Computed values

Calculations on an N atom (in C3H8N; bonded to 2 C, and to Si of the surface) of the adsorbed product of the step Si-H* + Hf(NEtMe)4 → Si-NEtMe* + HfH(NEtMe)3 on H-terminated Si(100)-(2×1) (one H per dimer atom) (surface concentration Γ = 0.85 nm⁻²) with PBEsol ΔSCF on r2SCAN+rVV10 geometries (remark: not checked against measurements; the product may have lower forms) yield a N 1s CLS (reference: N bound to 2 C and 1 Hf in gas-phase TEMAHf) of -0.12 eV.

With transition-state theory on HSE06-D3(BJ)//r2SCAN+rVV10, we obtain for the reaction [C6H5O]* + MoO2Cl2 → Cl* + [C6H5O]MoO2Cl at a full inhibitor layer of phenol (bound by phenol + OH* → C6H5O* + H2O; 3.6 per nm²), less one molecule per cell, on a-Al₂O₃ with an OH site density of 7.2 sites/nm² (at a gas pressure of 10 Pa, in a 1.11 nm² simulation cell) (remark: not checked against measurements; from a constrained structure, not a true saddle; one patch of a glass that a learned potential made; the slab has a lower form; the top may be a constrained point on the way into the layer; with estimated vibrations) a lg(r_net / s⁻¹) per site, competing pathways excluded, T = 250 °C of -0.3, a lg(r_net / s⁻¹) per site, competing pathways excluded, T = 400 °C of 0.1 and a lg(r_net / s⁻¹) per site, competing pathways excluded, T = 550 °C of 0.0.

With transition-state theory on r2SCAN+rVV10, we obtain for the reaction PhPO3H2 → C6H6O3P* + H* (by O-H scission; PhPO3H2 = phenylphosphonic acid) on clean (111) facet of Cu (at a gas pressure of 10 Pa, in a 0.88 nm² simulation cell) (remark: this method missed its lab check on sticking probabilities; assumes that the H is carried off) a lg(r_net / s⁻¹) per site, competing pathways excluded, T = 150 °C of 4.3, a lg(r_net / s⁻¹) per site, competing pathways excluded, T = 250 °C of 4.3, a lg(r_net / s⁻¹) per site, competing pathways excluded, T = 350 °C of 4.2 and a lg(r_net / s⁻¹) per site, competing pathways excluded, T = 450 °C of 4.2.

Calculations on Lu-doped layered hexagonal GaN (16.7% of cation sites, layers held flat) (in-plane lattice fixed to that of wurtzite (0001) at -3% biaxial strain, one Ga₄₀Lu₈N₄₈ special quasirandom structure) with r2SCAN+rVV10 yield an average volume per cation of 25.29 Å^3, a c/a ratio of 1.838 and an in-plane film stress, averaged over the two in-plane directions (tensile > 0) of -14.1 GPa.

Calculations on substitutional Sb on the Ga site in CuAu-type InGaAs₂ (q = +2, mostly random alloy modeled by alternating In/Ga (001) layers) with DFT (r2SCAN) (remark: such values missed their lab check; one k-point can split like atoms by about 0.3 eV) yield an As 3d binding-energy shift from the defect-free crystal in the initial-state approximation (average of 4 atoms 2.6 Å from the defect center) of 1.04 eV.

With ωB97M(2)//PBE0-D3(BJ), we obtain for the gas-phase reaction NbCl5(NH3) → NbCl5 + NH3 (remark: not checked against measurements) a bond dissociation enthalpy at 298 K of 108.9 kJ mol⁻¹.

With transition-state theory on r2SCAN+rVV10, we obtain for the reaction [C5H4N]* + Ru(chd)(CO)3 → [C5H4N]Ru(chd)(CO)2* + CO (Ru(chd)(CO)3 = tricarbonyl(1,3-cyclohexadiene)ruthenium) at a full inhibitor layer of pyridine (bound by pyridine → C5H4N* + ½ H2; 4.5 per nm²), less one molecule per cell, on TiN(100) (clean surface) (at a gas pressure of 10 Pa, in a 1.78 nm² simulation cell) (remark: not checked against measurements; a spectator ligand has slipped on or left its metal; from a constrained structure, not a true saddle; other bonds change too; with estimated vibrations) a lg(A/s⁻¹) for the forward reaction of the adsorbed reactant, T = 250 °C of 11.3 and a log10 of the surface reaction rate constant relative to the adsorbed state, k in s⁻¹, T = 250 °C of -12.5.

With PBEsol + Boltzmann transport, we obtain for pristine, atomically flat Ir(331) surface of fcc Ir (primitive 2D unit cell of the surface) (remark: the same calculation in r2SCAN missed its lab check) a complement of the specularity parameter, 1 - p (0 for specular scattering) of 0.807, a surface-scattering contribution to the resistivity–thickness product per surface, thick-film limit, averaged over current directions of 5.40 μΩ cm nm, a thickness-normalized surface resistivity contribution, Δρ·t per surface, thick film, [1-10] current direction of 3.31 μΩ cm nm, a thickness-normalized surface resistivity contribution, Δρ·t per surface, thick film, [11-6] current direction of 7.47 μΩ cm nm, a fraction of drift momentum lost in electron scattering, 1 - p, before relaxation (0 if specular) of 0.745 and a Δρ·d per surface, thick-film limit, p = 0 of 6.68 μΩ cm nm.

Calculations on the intermediate in the aqueous cleavage of the Si-H bond of Si(OSiH3)2(SiH3)-H (a cluster model of silicon's native oxide) by water (3 further explicit waters, in pure water, associative path; at this point: adduct) with ωB97M-V/SMD//B3LYP-D4 yield a Wiberg bond order between the central Si and the leaving H of 0.81, an IAO charge on the central Si atom of 1.23 e and an IAO-derived partial atomic charge on the H being displaced of -0.23 e.

Calculations on an O atom (bonded to 1 Ga and 2 Zn; to 1 In, 1 Ga and 2 Zn without the defect; 3.01 Å from the defect) at an O vacancy (charge 0; the missing O was bonded to 2 In and 1 Zn; nearest metals In at 1.7 Å, Zn at 1.8 Å, In at 1.9 Å, In at 3.3 Å and Zn at 3.3 Å) in amorphous multicomponent oxide with In, Ga and Zn cations in a mole ratio of 3:1:1 with LAK on r2SCAN geometries (remark: such values missed their lab check; a learned potential made the glass; it may ionize in a larger cell; includes a lasting rearrangement of the glass) yield a ¹⁷O quadrupole coupling C_Q (eQV_zz/h) of -3.57 MHz.

Calculations on the etch step (*O)3Sn(OH) + HCl(g) → (*O)3SnCl + H2O(g) (HCl replacing OH; Sn in place of the reacting Si atom) on (101)-oriented α-cristobalite SiO₂ with 4.9 single surface silanol groups per square nanometer (1.63 nm² slab model) with rev-vdW-DF2//r2SCAN+rVV10 (remark: not checked against measurements) yield an E_ads = E(surface + reactant) − E(surface) − E(reactant) of -0.39 eV, an E(separated products) − E(separated reactants) of -0.49 eV, a final-state energy relative to the separated reactants (products still adsorbed) of -1.07 eV and an E_des of the gaseous product of 0.58 eV.

Calculations on an In atom (with a share of the trapped electrons; neighbours O at 2.11, 2.17 and 2.19 Å; nearest metal In at 2.91 Å; 3.69 Å from the defect) at interstitial H (charge -1; as a hydroxyl; nearest metals Zn at 2.5 Å, Ga at 2.5 Å, In at 2.8 Å, Zn at 2.8 Å and In at 3.0 Å) in amorphous multicomponent oxide with In, Ga and Zn cations in a mole ratio of 2:2:1 with LAK ΔSCF on r2SCAN geometries (remark: not checked against measurements; a learned potential made the glass; metals trap two of the electrons, and in HSE06 such forms are almost never as stable as charge +1; without the cell's charged background, about 0.2 eV higher per unit of positive charge) yield an EB(In 3d) − ⟨EB(In 3d, defect-free film)⟩ of -0.18 eV.

Calculations on the CHCHCHCHCHO adsorbate on Rh(111) with optB88-vdW//rev-vdW-DF2 (remark: the same calculation in rev-vdW-DF2 missed its lab check) yield a formation energy relative to CH₄(g), H₂O(g) and H₂(g) of 4.46 eV.

With LAK, we obtain for VIr₃ in Pm-3m, cubic (remark: not checked against measurements) a G/A (ballistic) across (001) of 0.688 ×10¹⁵ S/m², a G/A (ballistic) across (110) of 0.665 ×10¹⁵ S/m², a G/A (ballistic) across (111) of 0.680 ×10¹⁵ S/m² and an orientation-averaged ballistic conductance per unit area of 0.674 ×10¹⁵ S/m².

Calculations on the cyclic adsorbate cyclo[CH₂CH₂CH₂CH₂CH₂] on a Mo(110) slab with optB88-vdW//rev-vdW-DF2 (remark: the same calculation in rev-vdW-DF2 missed its lab check) yield an E_ads (negative if bound) of -0.63 eV and an E_f (vs. CH₄(g), H₂(g)) of 2.84 eV.

Calculations on CoCp2 adsorbed on hydroxylated monoclinic HfO2(-111), with 2.3 terminal OH, 2.3 bridging OH and 2.3 H2O per nm² (associative (non-dissociative) adsorption at 0.76 nm⁻²) with r2SCAN+rVV10 yield a surface deformation energy of 0.14 eV, an adsorbate preparation energy of 0.07 eV, an adsorbate-surface interaction energy relative to the deformed fragments of -1.05 eV and a nonlocal dispersion component of E_ads of -0.48 eV.